At the r2SCAN level, a Ga atom (bonded to 5 O; 3.91 Å from the defect) at an O vacancy holding one H (charge -1; as H on metal; the missing O was bonded to 2 In and 1 Ga; nearest metals In at 1.4 Å, In at 2.1 Å, Ga at 2.7 Å, Ga at 3.2 Å and Zn at 3.2 Å) in reduced-density amorphous InGaZnO4 (ρ = 5.53 g cm⁻³) (remark: such values missed their lab check; a learned potential made the glass; it may ionize in a larger cell; metals trap two of the electrons, and in HSE06 such forms are almost never as stable as charge +1; the sign means little, as η is near 1) shows a quadrupole coupling C_Q of ⁷¹Ga of 20.7 MHz and a field-gradient asymmetry η of 0.97. At the r2SCAN level, Ta at the coincidence boundary between Mo (110) and 3C-SiC (111) terminated by Si (energetically preferred site, 0.84 nm² of interface per solute atom, 6:5 surface cells matched at 19.5°, mismatch strain of 2.3% and 0.2% taken up by SiC) (remark: an idealized interface, with no sites tried inside the SiC) shows a shortest Ta-C distance from the solute of 2.53 Å, a shortest Ta-Si distance from the solute of 2.61 Å, a shortest Ta-Mo distance from the solute of 2.66 Å, a Bader charge of the Ta solute of 0.81 e, a Hirshfeld magnetic moment of the Ta solute of 0.00 μB and a Voronoi volume of the Ta solute of 17.1 Å³. At the r2SCAN level, an In atom (with a share of the trapped electrons; neighbours O at 2.08, 2.09, 2.14 and 2.14 Å; H at 1.98 Å; nearest metal Zn at 3.11 Å; 1.98 Å from the defect) at an O vacancy holding one H (charge -1; as H on metal; the missing O was bonded to 3 In and 1 Zn; nearest metals In at 1.7 Å, In at 2.1 Å, In at 2.5 Å, In at 2.7 Å and Zn at 3.7 Å) in amorphous 3:1:2 indium-gallium-zinc oxide (remark: such values missed their lab check, which had only other elements; a learned potential made the glass; it may ionize in a larger cell; metals trap two of the electrons, and in HSE06 such forms are almost never as stable as charge +1) shows a quadrupole coupling C_Q of ¹¹⁵In of -135 MHz and a field-gradient asymmetry η of 0.49. At the DLPNO-CCSD(T)/CBS//B3LYP-D4 plus ωB97M-V/SMD solvation level, the aqueous oxidation of the Si-Si bond of Si(SiH3)F2-SiH3 (a cluster model of silicon) by H2O2 with F⁻ (stepwise oxidation by 1 molar preassociated etchant with 3 added explicit waters) (remark: this method missed its lab check) shows a Gibbs energy barrier at 25 °C (largest rise from the reactants or any minimum reached first, even off the path) of 43.6 kJ/mol and a log10 of the Eyring rate per bond in s⁻¹ (25 °C, 1 mol/L of preassociated etchant) of 5.2. At the HSE06 on r2SCAN+rVV10 geometries level, antipolar orthorhombic (Pbca) ZrO2 doped with 6.25 cat.% Ti (lattice-matched to the polar phase's (111) plane under +3% biaxial strain, own minimum-energy orientation, cation disorder from a single Zr30Ti2O64 SQS) (remark: not checked against measurements; the polar phase is strongly distorted) shows a highest filled level relative to the polar Pca21 film's (aligned at the anions) of 0.03 eV and a lowest empty level relative to the polar Pca21 film's (aligned at the anions) of -0.25 eV. At the ωB97M-V/SMD//B3LYP-D4 with 12 explicit outer waters level, the aqueous half-reaction [WO2(OH)(H2O)3]⁺ + e⁻ ⇌ [WO(OH)3(H2O)2] (remark: the method's mean absolute error on like measurements is 0.19 V) shows a standard reduction potential vs SHE of -0.44 V. At the r2SCAN level, Ru substituting for B in zinc-blende BN (q = +1) shows a distance from Ru to N (the 4 nearest N) of 1.84 Å and a stretching force constant between Ru and N (the 4 nearest N) of 25.0 eV/Å². At the PBE0-D3(BJ) level, the gas-phase reaction [Ge(NEtMe)2]2 → 2 Ge(NEtMe)2 (remark: not checked against measurements) shows a dissociation enthalpy at 298 K of 71.3 kJ/mol and a reaction entropy at 298 K and 1 bar of 206 J/(mol K). At the transition-state theory on r2SCAN+rVV10 level, bis(acetylacetonato)dicarbonylruthenium adsorbed on bare C54 TiSi2(001) surface (1.57 nm² periodic slab, gas held at 10 Pa) (remark: not checked against measurements; a lower, reacted state exists; includes a rearrangement of the surface; the adsorbed molecule has a nearly broken bond; the slab has a lower form) shows a log10 of the equilibrium fractional coverage by the intact molecule, ignoring reactions (250 °C) of 0.0. According to transition-state theory on RPBE with PBEsol's prefactor, a single Rh adatom atop a coherently strained Cu monolayer on Rh(111) (remark: not checked against measurements; the added element's arrangement is assumed; the prefactor is assumed, and may be tenfold off) has a rate per path of exchange with a surface atom (25 °C) of 1e+06 s⁻¹, a rate per path of exchange with a surface atom (100 °C) of 2e+07 s⁻¹, a rate per path of exchange with a surface atom (250 °C) of 6.2e+08 s⁻¹ and a rate per path of exchange with a surface atom (400 °C) of 4.1e+09 s⁻¹. At the r2SCAN+rVV10 level, the reaction Ru(tmm)(CO)3 → C7H5O3Ru* + H* (by C-H scission; Ru(tmm)(CO)3 = tricarbonyl(trimethylenemethane)ruthenium) at a full inhibitor layer of butanal (bound by butanal → C4H7O* + ½ H2; 5.9 per nm²), less one molecule per cell, on clean Mo(110) surface (slab cell with a surface area of 1.54 nm²) (remark: not checked against measurements; an unconfirmed saddle; the inhibitors move aside, over an unknown barrier) shows a transition-state energy (relative to the separated reactants) of 1.80 eV, an activation barrier (from the adsorbed state) of 2.18 eV and a shift of the transition-state energy by the inhibitor (inhibited less uninhibited surface, each at its best site) of 6.99 eV. At the LAK on r2SCAN geometries level, an O atom (bonded to 2 In and 2 Zn at 2.01 to 2.22 Å) in amorphous 5:1:6 indium-gallium-zinc oxide (sample 2, generated by quenching, no defect introduced) (remark: such values missed their lab check; a learned potential made the glass) shows a quadrupole coupling C_Q of ¹⁷O of -2.21 MHz. According to ωB97M-V//ωB97X-D3(BJ), the gas-phase dissociative ionization e⁻ + GaCl2(NMe3) → GaCl2⁺ + NMe3 + 2 e⁻ (remark: not checked against measurements) has a thermochemical threshold energy at 0 K of 9.33 eV. At the scalar-relativistic PBE0 level, an isolated Na⁰–Pt⁰ atom pair (lowest-energy electronic solution found, vs. two non-interacting atoms) (remark: not checked against measurements; lacks spin-orbit coupling, which matters here) shows an interaction energy (0.9 Å apart) of 157.3 eV, an interaction energy (1 Å apart) of 98.86 eV, an interaction energy (1.1 Å apart) of 62.41 eV, an interaction energy (1.2 Å apart) of 39.59 eV, an interaction energy (1.3 Å apart) of 24.82 eV and an interaction energy (1.4 Å apart) of 15.47 eV. According to r2SCAN, interstitial C at the MoSi2(110)/TaN(0001) coincidence interface (tetragonal MoSi2, N-terminated WC-type TaN) (energetically preferred site, 0.71 nm² of interface per solute atom, 4:9 surface cells matched at 0.1°, mismatch strain of 2.8% and 2.5% taken up by TaN) (remark: an idealized interface, with no sites tried inside the TaN) has a shortest C-N distance from the solute of 1.35 Å, a Bader charge of the C solute of -0.15 e and a Voronoi volume of the C solute of 11.5 Å³. At the ωB97X-D3(BJ) level, TS(InCl3 + H → InCl2 + HCl, gas-phase abstraction) (on the doublet potential energy surface) shows a In-Cl distance (breaking bond) of 2.60 Å, a In-Cl Mayer bond order (breaking bond) of 0.53, a H-Cl distance (forming bond) of 1.67 Å and a H-Cl Mayer bond order (forming bond) of 0.43.